Computed values

We ran AM05 on In2GaBBi2Sb2 (space group Pmm2) and found that its density of states within about 0.2 eV of the Fermi level is 0.121 states/eV per atom.

We ran AM05 on Mg2NbCu3 (space group P4/mmm) and found that its density of states within about 0.2 eV of the Fermi level is 0.444 states/eV per atom.

We ran DFT-HSE06 on Au2ZnSnTe4 (space group I-42m) and found that its density of states within about 0.2 eV of the Fermi level is 0.033 states/eV per atom.

We ran DFT-r2SCAN on TiNiGe (space group P4/nmm) and found that its density of states within about 0.2 eV of the Fermi level is 0.458 states/eV per atom, its Drude plasma energy (mean over directions) is 2.042 eV, its Drude plasma energy (in the basal plane) is 2.090 eV, its Drude plasma energy (along c) is 1.941 eV, its resistivity times mean free path, ρλ (mean over directions) is 30.65 10⁻¹⁶ Ω m² and its resistivity times mean free path, ρλ (in the basal plane) is 32.95 10⁻¹⁶ Ω m².

We ran WC on Sc2PtO2 (space group I4/mmm) (remark: doubtful) and found that its density of states within about 0.2 eV of the Fermi level is 0.035 states/eV per atom.

When CuBaF3 (space group Pm-3m) is calculated with DFT-PBEsol, the density of states within about 0.2 eV of the Fermi level is 0.234 states/eV per atom, the shear modulus (Hill average) is 4.80 GPa, the Young's modulus (Hill average) is 14.12 GPa, the elastic constant C11 is 103.8 GPa, the elastic constant C12 is 64.82 GPa and the elastic constant C44 is 0.81 GPa.

We ran DFT-HSE06 on LaPd2Ga (space group R-3m) and found that its density of states within about 0.2 eV of the Fermi level is 0.436 states/eV per atom, its mean Fermi velocity is 6.614 10⁵ m/s, its shear modulus (Hill average) is 30.37 GPa, its Young's modulus (Hill average) is 81.76 GPa, its elastic constant C11 is 149.0 GPa and its elastic constant C12 is 75.29 GPa.

When ZrAl2Ge (space group I4/mmm) is calculated with r2SCAN+rVV10, the density of states within about 0.2 eV of the Fermi level is 0.377 states/eV per atom and the mean Fermi velocity is 5.393 10⁵ m/s.

When Ca2AgSn (space group P4/mmm) is calculated with OFR2, the density of states within about 0.2 eV of the Fermi level is 0.429 states/eV per atom.

We ran DFT-PBEsol on Ba2Ir2RhAuB4 (space group C222) and found that its density of states within about 0.2 eV of the Fermi level is 0.349 states/eV per atom.

When Ca2Pd3Sb (space group R-3m) is calculated with TM, the density of states within about 0.2 eV of the Fermi level is 0.503 states/eV per atom.

We ran DFT-PBEsol on BaSrPdAg (space group Amm2) (+2% biaxial strain in the (001) plane) and found that its density of states within about 0.2 eV of the Fermi level is 0.544 states/eV per atom, its mean Fermi velocity is 4.642 10⁵ m/s, its energy relative to the unstrained cell is 3.781 meV/atom and its mean in-plane stress, positive in tension is 0.992 GPa.

When La3Ag (space group P4/mmm) is calculated with DFT (LDA), the density of states within about 0.2 eV of the Fermi level is 1.449 states/eV per atom and the mean Fermi velocity is 2.955 10⁵ m/s.

We ran r2SCAN+rVV10 on Cu3Sn (space group P6_3/mmc) (-1.5% biaxial strain in the (11-20) plane) and found that its density of states within about 0.2 eV of the Fermi level is 0.270 states/eV per atom and its mean in-plane stress, positive in tension is -2.588 GPa.

When Ti4PtZn (space group Cmmm) (on the lattice of Hf4PtZn) is calculated with TM, the density of states within about 0.2 eV of the Fermi level is 0.957 states/eV per atom.

We ran DFT-PBEsol on PbGeSi3 (space group R3m) and found that its density of states within about 0.2 eV of the Fermi level is 0.140 states/eV per atom.

We ran DFT-PBEsol on zeta-V4C3 and found that its density of states within about 0.2 eV of the Fermi level is 0.460 states/eV per atom and its energy relative to the Cmmm structure is 8.88 meV/atom.

We ran DFT-r2SCAN on YRu2Ga2C (space group P4/mmm) and found that its density of states within about 0.2 eV of the Fermi level is 0.473 states/eV per atom.

When W2Ru3Al (space group P4/mmm) is calculated with WC, the density of states within about 0.2 eV of the Fermi level is 0.820 states/eV per atom.

When Cu3Au-type Pt3Cd is calculated with GAM, the density of states within about 0.2 eV of the Fermi level is 1.038 states/eV per atom and the mean Fermi velocity is 3.745 10⁵ m/s.

We ran r2SCAN+SOC on Ta4C2PS (space group P-6m2) (on the lattice of V4C2PS) and found that its density of states within about 0.2 eV of the Fermi level is 0.314 states/eV per atom.

We ran DFT (LDA) on PbO2 (space group Fm-3m) and found that its density of states within about 0.2 eV of the Fermi level is 0.246 states/eV per atom, its mean Fermi velocity is 2.225 10⁵ m/s and its energy relative to the Pnnm structure is 69.19 meV/atom.

When Hf2GaC (space group P6_3/mmc) is calculated with r2SCAN-L, the density of states within about 0.2 eV of the Fermi level is 0.289 states/eV per atom.

We ran HSE03+SOC on LaTaSbO (space group P4/nmm) and found that its density of states within about 0.2 eV of the Fermi level is 0.531 states/eV per atom.

When WGe2 (space group I4/mmm) is calculated with optB88-vdW, the density of states within about 0.2 eV of the Fermi level is 0.315 states/eV per atom and the mean Fermi velocity is 4.477 10⁵ m/s.

We ran mBEEF on Ti3Pt2CoAl3 (space group P-62m) and found that its density of states within about 0.2 eV of the Fermi level is 0.420 states/eV per atom.

When Cd2SeTe (space group P4/mmm) is calculated with DFT (LDA), the density of states within about 0.2 eV of the Fermi level is 0.377 states/eV per atom and the mean Fermi velocity is 5.116 10⁵ m/s.

We ran BEEF-vdW on CrB2 (space group R-3m) and found that its density of states within about 0.2 eV of the Fermi level is 0.422 states/eV per atom.

We ran SG4 on SrZn (space group Cmcm) (on the lattice of SrAl) and found that its density of states within about 0.2 eV of the Fermi level is 0.917 states/eV per atom and its mean Fermi velocity is 3.735 10⁵ m/s.

We ran DFT-r2SCAN on Zr4NiCu (space group I422) and found that its density of states within about 0.2 eV of the Fermi level is 1.004 states/eV per atom.

When Ba2SrCaCd (space group P4/mmm) is calculated with DFT-PBEsol, the density of states within about 0.2 eV of the Fermi level is 1.411 states/eV per atom, the shear modulus (Hill average) is 6.10 GPa, the Young's modulus (Hill average) is 16.08 GPa, the elastic constant C11 is 28.14 GPa, the elastic constant C12 is 7.15 GPa and the elastic constant C13 is 7.80 GPa.

We ran MS1 on Sc3PS2 (space group Immm) and found that its density of states within about 0.2 eV of the Fermi level is 0.413 states/eV per atom.